DFT results

With DFT (r2SCAN), we obtain for Pt$_\text{i}$ in fluorite CaF$_2$ (remark: the guest may have taken a host atom's site) a Bader charge on Pt for defect charge state q = +4 of 2.06 e and a Bader charge on Pt for defect charge state q = +3 of 1.65 e.